gas-phase reaction BCl2Br → BCl2 + Br / a collision-limit estimate on ωB97M-V//PBE0-D3(BJ) (remark: not checked against measurements) / log10(k∞,max/s⁻¹) at 200 °C: -29.0 / log10(k∞,max/s⁻¹) at 300 °C: -21.0 / log10(k∞,max/s⁻¹) at 400 °C: -15.5
gaseous niobium pentachloride (NbCl5), Cl atom (bonded to Nb; Cl-Nb 2.27 Å; one of 3 alike), isolated gas-phase molecule / RPBE ΔSCF on r2SCAN+rVV10 geometries (remark: its lab check passed, but lacked some of these elements) / Cl 2p3/2 BE (vs. E$_{vac}$, one-point calibration to experiment): 205.97 eV / Cl 2p3/2 binding energy minus that of Cl bonded to H in gaseous HCl: -1.41 eV
bare tungsten(110), (cyclopentadienyl)tris(dimethylamido)hafnium adsorbed on a full inhibitor layer of 1,3-dimethylimidazol-2-ylidene (bound by IMe → C5H7N2* + ½ H2; 3.4 per nm²), 1.48 nm² supercell / optB88-vdW//r2SCAN+rVV10 (remark: not checked against measurements) / E$_{ads}$ of the molecule (negative = bound): -1.01 eV
gaseous methanesulfonic acid (MeSO3H), S atom (bonded to 3 O and C), isolated gas-phase molecule / r2SCAN on r2SCAN+rVV10 geometries / atoms-in-molecules (AIM) charge on S in the ground state: 3.16 e / final-state Bader charge of S, including the core-hole charge: 2.34 e
HfO$_{2}$ with the monoclinic P21/c structure, Sr acceptors on 9.38% of the cation sublattice, O-site vacancies (4.69%) providing charge compensation, zero stress, one Hf$_{29}$Sr$_{3}$O$_{61}$ special quasirandom structure (SQS) / r2SCAN+rVV10 / density ρ: 9.460 g/cm3 / effective phonon frequency of the polar modes: 328 cm⁻¹
inward migration of atomic boron at the (110) surface of tantalum, 1.6 B atoms per nm², from the lowest-energy adsorption site to the lowest-energy subsurface site at depth ≤ 2.15 Å / rev-vdW-DF2 (remark: not checked against measurements) / overall energy barrier without zero-point correction: 0.97 eV / ZPE correction to the activation energy: -0.01 eV / preexponential factor A at 300 °C: 5.9e+12 s⁻¹
intermediate in the aqueous cleavage of the Si-O bond of Si(OH)-O at a corner of the cube Si8O12, whose other corners bear H (a cluster model of SiO2) by water, 3 further explicit waters, in pure water, associative path; at this point: adduct / ωB97M-V/SMD//B3LYP-D4 / Si-O Wiberg bond order (bond to the leaving group): 0.66 / intrinsic atomic orbital (IAO) charge on the Si center: 1.90 e / IAO partial charge of the leaving oxygen atom: -1.01 e
reaction Mo(CH2CHCH2)Cp(CO)2* + H* → Mo(CH2CHCH2)(CO)2* + CpH* on Mo(110) / rev-vdW-DF2 (remark: this method missed its lab check; only an estimate, as no saddle converged) / E$_{TS}$ − E$_{IS}$, with the reactants adsorbed separately as the initial state: 2.89 eV
CH$_{3}$C(CH)O* → CH$_{3}$CCH* + O* on the Si-terminated CoSi$_{2}$(111) surface / optB88-vdW//rev-vdW-DF2 (remark: not checked against measurements) / reaction energy relative to isolated adsorbed species, without coadsorbate interactions: 0.09 eV
rocksalt MgO, (111) film clamped to the lattice of VN, space group R-3m, pseudocubic axes a ≤ b ≤ c, single domain at 0 K and fixed strain / r2SCAN+rVV10 with PBEsol's Born charges and ε∞ (remark: not checked against measurements; r2SCAN+rVV10 misses the rise in permittivity seen in real (Be,Mg)O films) / out-of-plane dielectric constant between fields of ±1 MV/cm: 8.55 / out-of-plane induced polarization at 1 MV/cm: 0.67 μC/cm² / stored energy density at an out-of-plane field of 1 MV/cm: 0.33 J/cm³
aqueous conversion of [Fe(NH3)3(OH)(H2O)2]²⁺ (octahedral, sextet) to [Fe(NH3)3(OH)(H2O)]²⁺ (trigonal bipyramidal, sextet), reaction balanced with liquid water / PBE0-D3(BJ)/SMD//B3LYP-D4 with no outer waters (remark: not checked against measurements) / standard free energy change ΔG° at 25 °C: 11.1 kJ/mol
Br atom adsorbed on bare NiAl(110), adsorbate density 1.08 nm^-2 / r2SCAN+rVV10 / adsorption-induced deformation energy of the surface: 0.13 eV / interaction energy of the strained adsorbate and surface in the distortion/interaction analysis: -3.22 eV / ΔE$_{c}$,nl on adsorption (nonlocal dispersion term): -0.19 eV / ΔZPE of adsorption: 0.02 eV / highest harmonic vibrational frequency of the adsorbate: 112 cm⁻¹
elementary step Mo(NH$_{2}$)Cl$_{2}$* → MoCl$_{2}$* + NH$_{2}$* on the Mo/N termination of β-Mo$_{2}$N(001) / harmonic transition-state theory on r2SCAN+rVV10//rev-vdW-DF2 (remark: the same calculation in rev-vdW-DF2 missed its lab check on barriers) / log10 k$_{f}$(200 °C) in s⁻¹: 5.4 / log10 k$_{f}$(300 °C) in s⁻¹: 6.8 / log10 k$_{f}$(400 °C) in s⁻¹: 7.7 / log10 of the backward rate constant in site⁻¹ s⁻¹ at 300 °C and unit coverages: 8.5
the aqueous oxidation of the Ge-Ge bond of Ge(SiH3)2(OH)-GeH3 (a cluster model of SiGe) by H2O2, 3 further explicit waters, etchant at 1 mol/L, one-step oxidation / ωB97M-V/C-PCM//B3LYP-D4 (remark: this method missed its lab check; the change with temperature is unreliable; B3LYP-D4 and ωB97M-V disagree, so the saddle may be misplaced; probably too high, as this functional overestimates saddles with a long O-O bond; ωB97M-V's barriers for Ge and SiGe are far above those from measured etch rates) / log₁₀(k$_{TST}$/s⁻¹) per bond (80 °C, [etchant] = 1 M): -12.5
tetragonal molybdenum disilicide (MoSi$_{2}$) [I4/mmm], C11b phase, tensile loading in the [100] direction with the other stresses relaxed, hydrostatic pressure fixed at 8 GPa, stress and strain measured from the hydrostatically loaded state / r²SCAN (remark: not checked against measurements; in r2SCAN an instability sets in before the peak) / theoretical tensile strength, taken at the first true-stress peak: 44.2 GPa / critical engineering strain ε$_{c}$ at peak tensile stress: 16 %
electron-impact ion-pair formation from gas-phase Mg(OH) giving Mg⁺ + OH⁻ / B2GP-PLYP-D3(BJ)//ωB97X-D3(BJ) (remark: not checked against measurements) / 0 K thermochemical threshold energy: 8.91 eV
Cl_O in amorphous In-Ga-Zn-O (In:Ga:Zn = 2:2:1), on a threefold-coordinated O site with Ga (1.83, 1.87 Å) and In (2.19 Å) neighbors in the pristine host / HSE (remark: a learned potential made the glass; not checked against measurements; one site in one model) / (+/-) defect level below the bottom of the conduction band: -0.27 eV
Sr$_{3}$Ti$_{2}$O$_{7}$ in the Ruddlesden-Popper structure with 4 substitutional Ca on the Sr sublattice per 2-formula-unit cell, lowest arrangement found, stress-free, space group Cmc21, the ideal Ruddlesden-Popper cell's axes a ≤ b, single domain at 0 K and fixed strain / LDA (remark: the same calculation in r2SCAN+rVV10 missed its lab check; the cell is polar, so this may be a frozen ferroelectric's response) / orientationally averaged static dielectric constant: 56.8 / a-axis static dielectric constant: 71.9 / ε$_{b}$(0): 71.9 / static relative permittivity along the c axis: 26.5
wurtzite beryllium oxide, $\mathrm{Ga_{Be}}$, optimal growth conditions for doping, Ga at -0.17 eV and Be at -2.59 eV on a chemical-potential scale where the pure elements are 0 / r2SCAN with HSE06 band edges (remark: an unsure finite-size correction; not checked against measurements) / defect formation energy of the -3 charge state for E$_{F}$ at the valence band edge: 29.03 eV / defect formation energy of the -4 charge state for E$_{F}$ at the valence band edge: 38.99 eV / defect formation energy of the -5 charge state for E$_{F}$ at the valence band edge: 48.95 eV
conversion of HF + Si(OH)$_{3}$(OSiF$_{2}$(OH)) to SiF$_{3}$(OH) + Si(OH)$_{4}$ in water, undissociated species, c = 1 mol/L, pure H2O as implicit solvent only / r2SCAN-D4/SMD//B3LYP-D4 (remark: checked against only a few measurements; the continuum hydrates HF too weakly) / reaction free energy at 25 °C: -25.7 kJ/mol
the second intermediate in the aqueous cleavage of the Si-N bond of Si(OH)3-NHSiH3 (a cluster model of silicon nitride) by water (helped by H3PO4), 3 further explicit waters, etchant at 1 mol/L, associative path; at this point: adduct / B3LYP-D4/C-PCM / r(Si–N_leaving): 2.004 Å
wurtzite-phase Zn$_{0.67}$Mg$_{0.33}$O(0001) layer between two aluminum (111) contacts held at the same potential, 8 cation planes thick, ordered alloy with zigzag chains of the rarer cation, fcc Al strained to fit the film, single domain, at the interface that the polarization points toward / r2SCAN+rVV10 (remark: not checked against measurements; an electrode reconstructed; an interface reacted) / 2D density of O(film)···Al(electrode) close contacts: 22.0 per nm² / minimum distance between O in the film and Al in the electrode: 1.82 Å / average length of interfacial contacts between O atoms of the film and Al atoms of the electrode: 1.86 Å / 2D density of Zn(film)···Al(electrode) close contacts: 7.3 per nm² / minimum distance between Zn in the film and Al in the electrode: 2.73 Å / average length of interfacial contacts between Zn atoms of the film and Al atoms of the electrode: 2.80 Å
CaCo2Si2 [I4/mmm] / HSE (remark: not checked against measurements; this method has a lower state, which isn't used) / total Fermi surface area, summed over both spins: 18.6 Å⁻² / average Fermi velocity: 7.71 ×10⁵ m/s / N(E$_{F}$): 0.227 states/(eV atom)
amorphous SiO$_{2}$ surface bearing 4.1 OH groups per nm², reaction [C2H3O2]* + WCl5 → Cl* + [C2H3O2]WCl4 at a full inhibitor layer of acetic acid (bound by AcOH + OH* → C2H3O2* + H2O; 3.4 per nm²), less one molecule per cell,, in-plane cell area 1.45 nm², pressure of the gas 10 Pa / transition-state theory on optB88-vdW//r2SCAN+rVV10 (remark: not checked against measurements; an unconfirmed saddle; one patch of a glass that a learned potential made; the slab has a lower form; with estimated vibrations) / log10 of the rate constant from the adsorbed state in s⁻¹ at 400 °C: 0.7
(111) generalized stacking fault at the midpoint of the 1/6[11$\bar{2}$] shear in an fcc Ag$_{0.5}$Pd$_{0.5}$ random solid solution, unsegregated / PBEsol on r2SCAN geometries (remark: not checked against measurements) / GSFE: 180 mJ/m²
ZnF$_{2}$(110), reaction Zn* + 2 F* + Hacac(g) → Zn vacancy + ZnF(acac)(g) + HF(g) at a top Zn atom (originally bonded to 5 F), 1.65 nm² surface cell / r2SCAN+rVV10 (remark: this method missed its lab check on which materials etch) / total reaction energy per atom removed: 3.48 eV
hydroxylated α-Al2O3(0001), with 15.3 bridging OH per nm², C atom (bonded to 3 H and In; one of 3 alike) of intact adsorbed InMe3, coverage 0.73 per nm² / PBEsol ΔSCF on r2SCAN+rVV10 geometries (remark: not checked against measurements) / C 1s core-electron binding energy shift (ΔCEBE) from C attached to 3 H and one In in gaseous Me3In: -1.44 eV
amorphous ternary oxide containing indium and gallium in a mole ratio of 2 to 1, In atom (bonded to 6 O; 3.45 Å from the defect) at interstitial H (charge +1; as a hydroxyl; nearest metals In at 2.6 Å, In at 2.6 Å, In at 2.9 Å, In at 3.2 Å and Ga at 3.4 Å) / r²SCAN (remark: such values missed their lab check, which had only other elements; a learned potential made the glass) / C_Q(¹¹⁵In): 169 MHz / asymmetry parameter of the nuclear quadrupole interaction: 0.62
step in which adsorbed CHNC(CH₃)NC and adsorbed O react to give adsorbed CNC(CH₃)NC and adsorbed OH on Rh(111) / optB88-vdW//rev-vdW-DF2 (remark: the same calculation in rev-vdW-DF2 missed its lab check) / E$_{TS}$ − E$_{IS}$, with the reactants adsorbed separately as the initial state: 1.54 eV
aqueous [VOCl2(H2O)3], distorted octahedral, doublet / ωB97M-V/SMD//B3LYP-D4 with no outer waters / IAO charge on V: 1.27 e / IAO atomic charge averaged over the Cl ligands: -0.62 e / mean q$_{IAO}$ per H₂O ligand: 0.15 e / partial charge of the oxo oxygen in the intrinsic atomic orbital basis: -0.49 e / most positive IAO partial charge among the hydrogen atoms: 0.440 e / V spin population: 1.14
the aqueous cleavage of the B-N bond of B(OH)2-NHBH2 (a cluster model of boron nitride) by HF with H3O⁺, 3 further explicit waters, etchant at 1 mol/L, its parts already together, associative path / ωB97M-V/C-PCM//B3LYP-D4 (remark: this method missed its lab check; in ωB97M-V/SMD it lies below a neighboring minimum, so is no barrier from that side) / relative Gibbs energy of TS2 (hydrogen transfer, 25 °C, separated reactants as zero): 39.9 kJ/mol
a-In–Ga–Zn–O with cation ratio In:Ga:Zn = 4:1:1, metal with a share of the trapped electrons at an O vacancy holding one H (charge -1; with two electrons trapped on metals) / LAK ΔSCF on r2SCAN geometries (remark: not checked against measurements; a learned potential made the glass; without the cell's charged background, about 0.2 eV higher per unit of positive charge; some sites may ionize in a larger cell; some sites aren't minima in HSE06; some sites include a lasting rearrangement of the glass; most sites are probably less stable than at charge +1) / ΔE$_{B}$(Ga 2p) relative to the Ga average in the defect-free film (mean of 4 sites where the atom is Ga): -0.38 eV / lowest Ga 2p binding energy shift among 4 Ga sites with respect to the Ga average in the defect-free film: -0.69 eV / Ga 2p core-level shift (CLS) from the mean Ga 2p BE of the defect-free film, maximum across the 4 sites that are Ga: -0.08 eV